An Al atom (in C2H6Al; bonded to 2 C, and to 2 Ge of the surface) of the adsorbed product of the step AlMe3 → AlMe2* + Me* on bare Ge(100), with buckled dimers (p(2×2)) (coverage 0.78 per nm²) was studied in r2SCAN ΔSCF on r2SCAN+rVV10 geometries (remark: its lab check passed, but had no case like this; its calibration, in a metal, may not carry over; the product may have lower forms), where its BE(Al 2p3/2) relative to E_vac of the surface prior to adsorption (single-line experimental calibration) equals 77.26 eV.
A Hf atom (bonded to 4 N, and to F of the surface) of intact adsorbed Hf(NEtMe)4 on (101) facet of SiO₂ in the α-cristobalite phase capped with 4.9 F per nm² (θ = 0.61 nm⁻²) was studied in PBEsol ΔSCF on r2SCAN+rVV10 geometries (remark: not checked against measurements; less sure for a transition metal in a compound), where its Hf 4f7/2 core-level shift with respect to Hf bound to 4 N in gas-phase TEMAH equals 1.12 eV.
Within RPBE//rev-vdW-DF2, the reaction Al(CH3)2Cl* → Al(CH3)2* + Cl* on Al-terminated Al3Ta(110) precovered with 8.6 C per nm² (1.4 nm² cell) (remark: the layer has a lower arrangement that the search missed; the surface itself rearranges; may include a further rebuilding of the surface; further bonds break past the saddle) is found to have an apparent activation energy relative to the gas-phase reactant of -1.71 eV.
An O vacancy holding one H (charge 0; as H on metal; the missing O was bonded to 1 In and 2 Ga; nearest metals In at 2.1 Å, Ga at 2.1 Å, Ga at 2.2 Å, Ga at 3.1 Å and In at 3.4 Å) in amorphous InGaO_x (In/Ga = 1/1) was studied in HSE06 on r2SCAN geometries (remark: not checked against measurements; a learned potential made the glass; this form is never the stable one in HSE06), where its root-mean-square width of the entire electron spin resonance spectrum arising from indium, gallium and hydrogen hyperfine interactions equals 641.2 mT, its standard deviation of the full EPR spectrum due to In, Ga and H hyperfine splittings excluding the largest-contributing nucleus equals 17.7 mT and its spin participation number divided by the number of atoms in the cell (N ≈ 180) equals 0.022.
The etch step (*Si)SiF3 + H2O(g) → *SiH + SiF3(OH)(g) (H2O breaking the last Si-Si back bond; once the site has reacted with 2 F2) on F/Si(110) at a coverage of one F on every top-layer Si atom (A_cell = 1.25 nm²) was studied in r2SCAN+rVV10 (remark: so low a frequency is only rough), where its transition-state imaginary frequency ν‡ (lower limit) equals 88 1/cm.
The Ga-N pair (Ga_Al–N_O) in sapphire (aluminum oxide) (charge 0, spin 1/2, about C1 symmetry, nucleus: Al with 5 O at 1.84 to 2.02 Å and 1 N at 2.03 Å, 2.03 Å from the atom with the most spin) was studied in DD-PBE0 on HSE06 geometries, where its ²⁷Al quadrupolar coupling constant equals -2.76 MHz and its Voronoi spin population of the atom equals 0.011 electrons.
The reaction Zr(CO)* + 4 F* → ZrF4(CO)(g) at the added Zr atom (originally bonded to 6 F) on β-ZrF4(100) with one added ZrF4 unit (1.54 nm² cell) was studied in r2SCAN+rVV10 (remark: not checked against measurements), where its etch product desorption energy equals 2.21 eV.
the oxidative addition Ru(CH₂CHCH₂)₂(g) + SiH₂Cl₂(g) → Ru(CH₂CHCH₂)₂(SiH₂Cl)Cl(g) was studied in transition-state theory with Eckart tunneling on r2SCAN-D4//ωB97X-D3(BJ) (remark: the same calculation in ωB97M-V missed its lab check on rates; overstated, as the saddle lies below the reactants; may be far slower at low pressure), where its log10 of the high-pressure-limit rate constant (cm³ molecule⁻¹ s⁻¹) at 100 °C equals -9.7, its log10 of the high-pressure-limit rate constant (cm³ molecule⁻¹ s⁻¹) at 200 °C equals -10.5, its log10 of the high-pressure-limit rate constant (cm³ molecule⁻¹ s⁻¹) at 300 °C equals -11.4 and its log10 of the high-pressure-limit rate constant (cm³ molecule⁻¹ s⁻¹) at 400 °C equals -12.1.
Ag diffusion via vacancies in titanium silicon carbide (Ti₃SiC₂) in P6₃/mmc (substitutional on the Si site, paired with V_Si) was studied in RPBE on r2SCAN geometries (remark: not checked against measurements), where its Eb(solute–vacancy), with Eb > 0 for attraction equals -0.01 eV.
Within r2SCAN ΔSCF on r2SCAN+rVV10 geometries, a surface N atom (bonded to 3 Ga, and to Ga of the adsorbate; level with the adsorbate-free surface's top heavy atom; one of 2 alike) beside reacted GaMe3 (split into CH3Ga (on Ga and N) and 2 × CH3 (on Ga)) on clean GaN(10-10) (θ = 1.01 nm⁻²) (remark: its lab check passed, but had no case like this; other products may be lower) is found to have a BE(N 1s) relative to E_vac of the surface prior to adsorption (single-line experimental calibration) of 401.73 eV, a N 1s core-level shift with respect to the substrate line of -0.06 eV, an initial-state term of ΔEB(N 1s) relative to the substrate line of -0.09 eV and a core-hole screening contribution to the N 1s BE shift relative to the substrate signal of 0.03 eV.
dissociation of adsorbed AlH₂ into AlH* and H* on Al-terminated Ni₂Al₃(10-11) was studied in harmonic transition-state theory on rev-vdW-DF2 (remark: this method missed its lab check on barriers), where its lg(k_fwd/s⁻¹) at 200 °C equals 11.1, its lg(k_fwd/s⁻¹) at 300 °C equals 11.5, its lg(k_fwd/s⁻¹) at 400 °C equals 11.8 and its lg(k_rev/s⁻¹) at 300 °C, site-normalised, unit coverages equals 9.5.
Within rev-vdW-DF2, inward diffusion of F at the Si-terminated tetragonal MoSi2(112) surface (the most weakly bound atom of an adsorbed layer of 9.7 F atoms/nm² (8 per cell), with the others left on the surface, from its most stable site on the surface to that up to 2.15 Å deep) (remark: not checked against measurements; a whole plane shifted sideways, so it may depend on the slab's size; a lower route may have been missed; rough, as the saddle is mainly a motion of other atoms) is found to have a ΔZPE‡ of -0.02 eV and a frequency prefactor evaluated at 300 °C of 3.2e+12 s⁻¹.